Calculated properties

ScBiSe$_{3}$ in P2$_{1}$/m, #11, conduction electrons by r2SCAN + SOC (remark: The undoped crystal's own electrons and holes change the coefficient by 10 μV/K or more up to 10¹⁸ per cm³ at 600 K and up to 10¹⁹ at 900 K, and the second set's often at heavier doping and lower temperature too. Those values hang on the gap, and on giving electrons and holes the same relaxation time. r2SCAN usually makes a gap too narrow. HSE06 gives these bands a gap of 0.84 eV) -> Seebeck coefficient at 900 K (doping 1e+18 per cm³) -105 μV/K, Seebeck coefficient at 900 K (doping 1e+19 per cm³) -360 μV/K, Seebeck coefficient at 900 K (doping 1e+20 per cm³) -214 μV/K, Seebeck coefficient at 900 K (doping 1e+21 per cm³) -60 μV/K
TmAl3(BO3)4 in R32, holes by r2SCAN + SOC (remark: The holes are so heavy that they may hop rather than move in bands, which the calculation assumes) -> Seebeck coefficient at 900 K (doping 1e+18 per cm³) 969 μV/K, Seebeck coefficient at 900 K (doping 1e+19 per cm³) 771 μV/K, Seebeck coefficient at 900 K (doping 1e+20 per cm³) 572 μV/K, Seebeck coefficient at 900 K (doping 1e+21 per cm³) 375 μV/K
Na$_{2}$Si$_{2}$O$_{5}$ (sodium disilicate) in P2$_{1}$/c, #14, conduction electrons by HSE06 + SOC -> Seebeck coefficient at 900 K (doping 1e+18 per cm³) -547 μV/K, Seebeck coefficient at 900 K (doping 1e+19 per cm³) -350 μV/K, Seebeck coefficient at 900 K (doping 1e+20 per cm³) -165 μV/K
ZnMgCaF$_{6}$ in P$\bar{3}$1c, #163, conduction electrons by HSE06 + SOC -> Seebeck coefficient at 900 K (doping 1e+18 per cm³) -561 μV/K, Seebeck coefficient at 900 K (doping 1e+19 per cm³) -365 μV/K, Seebeck coefficient at 900 K (doping 1e+20 per cm³) -180 μV/K
CdC$_{10}$N$_{2}$H$_{8}$I$_{2}$ in Cmmm, #65, conduction electrons by HSE06 + SOC -> Seebeck coefficient at 900 K (doping 1e+18 per cm³) -739 μV/K, Seebeck coefficient at 900 K (doping 1e+19 per cm³) -541 μV/K, Seebeck coefficient at 900 K (doping 1e+20 per cm³) -342 μV/K, Seebeck coefficient at 900 K (doping 1e+21 per cm³) -138 μV/K
B$_{6}$P (boron subphosphide) in R$\bar{3}$m, #166, conduction electrons by HSE06 + SOC -> Seebeck coefficient at 900 K (doping 1e+18 per cm³) -632 μV/K, Seebeck coefficient at 900 K (doping 1e+19 per cm³) -434 μV/K, Seebeck coefficient at 900 K (doping 1e+20 per cm³) -242 μV/K, Seebeck coefficient at 900 K (doping 1e+21 per cm³) -94 μV/K
Ti$_{2}$La$_{2}$O$_{5}$Se$_{2}$ in C2/m, #12, conduction electrons by r2SCAN + SOC (remark: The undoped crystal's own electrons and holes change the coefficient by 10 μV/K or more up to 10¹⁹ per cm³ at 900 K, and the second set's often at heavier doping and lower temperature too. Those values hang on the gap, and on giving electrons and holes the same relaxation time. r2SCAN usually makes a gap too narrow. HSE06 gives these bands a gap of 1.50 eV) -> Seebeck coefficient at 900 K (doping 1e+18 per cm³) -90 μV/K, Seebeck coefficient at 900 K (doping 1e+19 per cm³) -472 μV/K, Seebeck coefficient at 900 K (doping 1e+20 per cm³) -307 μV/K, Seebeck coefficient at 900 K (doping 1e+21 per cm³) -141 μV/K
fluorite cadmium fluoride in Fm$\bar{3}$m, #225, mobile holes (h⁺) by HSE06 + SOC -> Seebeck coefficient at 900 K (doping 1e+18 per cm³) 908 μV/K, Seebeck coefficient at 900 K (doping 1e+19 per cm³) 710 μV/K, Seebeck coefficient at 900 K (doping 1e+20 per cm³) 512 μV/K, Seebeck coefficient at 900 K (doping 1e+21 per cm³) 314 μV/K
In$_{2}$Ca$_{3}$P$_{4}$ in Pnnm, #58, conduction electrons by HSE06 + SOC -> Seebeck coefficient at 900 K (doping 1e+18 per cm³) -614 μV/K, Seebeck coefficient at 900 K (doping 1e+19 per cm³) -417 μV/K, Seebeck coefficient at 900 K (doping 1e+20 per cm³) -224 μV/K, Seebeck coefficient at 900 K (doping 1e+21 per cm³) -68 μV/K
GaTe in R3m, holes by HSE06 + SOC -> Seebeck coefficient at 900 K (doping 1e+18 per cm³) 462 μV/K, Seebeck coefficient at 900 K (doping 1e+19 per cm³) 313 μV/K, Seebeck coefficient at 900 K (doping 1e+20 per cm³) 142 μV/K
TiNb$_{2}$O$_{7}$ (titanium niobium oxide) in Cm, #8, mobile holes (h⁺) by HSE06 + SOC (remark: The holes are so heavy that they may hop rather than move in bands, which the calculation assumes) -> Seebeck coefficient at 900 K (doping 1e+18 per cm³) 766 μV/K, Seebeck coefficient at 900 K (doping 1e+19 per cm³) 568 μV/K, Seebeck coefficient at 900 K (doping 1e+20 per cm³) 369 μV/K, Seebeck coefficient at 900 K (doping 1e+21 per cm³) 167 μV/K
two-layer pseudowollastonite (calcium metasilicate), mobile holes (h⁺) by HSE06 + SOC -> Seebeck coefficient at 900 K (doping 1e+18 per cm³) 811 μV/K, Seebeck coefficient at 900 K (doping 1e+19 per cm³) 613 μV/K, Seebeck coefficient at 900 K (doping 1e+20 per cm³) 414 μV/K, Seebeck coefficient at 900 K (doping 1e+21 per cm³) 217 μV/K